DFT results

- Co(CH2CHCH2)* on Co/Si-terminated CoSi2(110): rev-vdW-DF2 shortest bond from adsorbate Co to surface Si 2.33 Å, shortest bond from adsorbate Co to surface Co 2.65 Å, shortest bond from adsorbate C to surface Si 1.94 Å, longest Co-C bond length within the adsorbate 2.18 Å, longest C-H bond length within the adsorbate 1.10 Å, longest C-C bond length within the adsorbate 1.50 Å